Simulation summary

Task: estimate the r2SCAN+rVV10 result for trigonal SrCl<sub>2</sub>·6H<sub>2</sub>O (space group P321, no. 150).
Answer: average Bader volume per Sr atom 16.2 Å^3, average Bader volume per O atom 18.0 Å^3, average Bader volume per H atom 2.2 Å^3 and average Bader volume per Cl atom 32.1 Å^3

Q: What does r2SCAN give for cubic Ni<sub>4</sub>ScY (space group F-43m, no. 216)?
A: The ω<sub>p</sub> is 3.07 eV, the RMS Fermi velocity is 3.25 ×10⁵ m/s and the figure of merit ρ<sub>0λ</sub> is 18.6 ×10⁻¹⁶ Ω m².

Task: estimate the r2SCAN+rVV10 result for monoclinic Sn<sub>2</sub>Sr<sub>2</sub>As<sub>2</sub>P (space group C2/m, no. 12).
Answer: C44 15.3 GPa, C55 23.3 GPa, C66 28.8 GPa, C15 3.8 GPa, C25 5.0 GPa and C35 -3.4 GPa

Q: What does r2SCAN give for orthorhombic Al<sub>8</sub>Au<sub>5</sub>La<sub>2</sub>Si<sub>2</sub> (space group Cmmm, no. 65)?
A: The N(E<sub>F</sub>) including spin-orbit coupling is 0.33 per eV per atom.

Task: estimate the r2SCAN result for tetragonal ZnRuFe<sub>2</sub>C (space group P4/mmm, no. 123).
Answer: K<sub>0</sub> 192 GPa

Task: estimate the r2SCAN result for cubic CdZrF<sub>6</sub> (cadmium hexafluorozirconate) (space group Fm-3m, no. 225).
Answer: computed direct gap E<sub>g</sub>^dir 7.20 eV

Task: estimate the r2SCAN result for cubic Rh<sub>4</sub>Mn<sub>3</sub>Sc (space group Im-3m, no. 229).
Answer: ω<sub>p</sub> 4.90 eV, RMS Fermi velocity 4.52 ×10⁵ m/s, figure of merit ρ<sub>0λ</sub> 10.3 ×10⁻¹⁶ Ω m² and spin polarization of the current 6 %

Task: estimate the r2SCAN+rVV10 result for monoclinic Na<sub>3</sub>Fr<sub>2</sub>I<sub>5</sub> (space group C2/m, no. 12).
Answer: hull distance 40 meV/atom, volumetric mass density 4.41 g/cm^3 and formation energy with SOC -1.528 eV/atom

Task: estimate the r2SCAN result for orthorhombic ReTaSi (space group Ima2, no. 46).
Answer: Fermi-level density of states 0.27 per eV per atom

Q: What does r2SCAN give for Ca3Ag2Ge4 (space group C2/m)?
A: The Ag 4d orbital occupancy per atom is 9.8, the E<sub>F</sub>-referenced center of mass of the occupied Ag 4d partial DOS is -5.20 eV, the Ge 4s orbital occupancy per atom is 1.6, the E<sub>F</sub>-referenced center of mass of the occupied Ge 4s partial DOS is -8.51 eV, the Ge 4p orbital occupancy per atom is 3.5 and the E<sub>F</sub>-referenced center of mass of the occupied Ge 4p partial DOS is -2.52 eV.

Task: estimate the r2SCAN result for trigonal In<sub>2</sub>Ti<sub>8</sub>C<sub>3</sub>N<sub>3</sub> (space group P-3m1, no. 164).
Answer: hyperbolic bandwidth 0.00 eV and average interband ε₂ between 800 and 2500 nm 37

Q: What does r2SCAN give for monoclinic RhZnF<sub>5</sub> (space group C2/c, no. 15)?
A: The Zn 3d orbital occupancy per atom is 9.9, the centroid of the occupied Zn 3d PDOS (E<sub>VBM</sub> = 0) is -4.86 eV, the Rh 4d orbital occupancy per atom is 7.0, the centroid of the occupied Rh 4d PDOS (E<sub>VBM</sub> = 0) is -2.03 eV, the F 2p orbital occupancy per atom is 5.6 and the centroid of the occupied F 2p PDOS (E<sub>VBM</sub> = 0) is -4.60 eV.